- tetragonal ZrS (P4/nmm, #129), substitutional Sc impurity at the Zr site (ScZr), 1 out of 16: PBEsol D(E) averaged from about 0.4 eV below to about 0.4 eV above EF 0.587 states/eV per atom
- orthorhombic AlInZnZr (Pmmm, #47), substitutional Li impurity at the Zn site (LiZn), 1 out of 8: PBEsol D(E) averaged from about 0.4 eV below to about 0.4 eV above EF 0.289 states/eV per atom
- tetragonal InIrO4 (I41md, #109), neutral In vacancy (VIn), supercell of 24 atoms: PBEsol D(E) averaged from about 0.4 eV below to about 0.4 eV above EF 0.607 states/eV per atom
- MoCrC2 (P-3m1), neutral C-on-Cr antisite (site 2 of 2), 32-atom cell: HISS D(E) averaged from about 0.4 eV below to about 0.4 eV above EF 0.299 states/eV per atom
- tetragonal Rh2TiGe (I4/mmm, #139): HSE12 D(E) averaged from about 0.4 eV below to about 0.4 eV above EF 0.129 states/eV per atom
- orthorhombic Fe2ScCP (Cmcm, #63): LDA D(E) averaged from about 0.4 eV below to about 0.4 eV above EF 0.603 states/eV per atom
- LaPtAlO6 (P312), neutral Al interstitial, 27-atom cell: PBEsol D(E) averaged from about 0.4 eV below to about 0.4 eV above EF 0.490 states/eV per atom
- Pt9ZnIn2 (P4/mmm), Ga substituting for In, 1 in 4: HSE06 D(E) averaged from about 0.4 eV below to about 0.4 eV above EF 0.549 states/eV per atom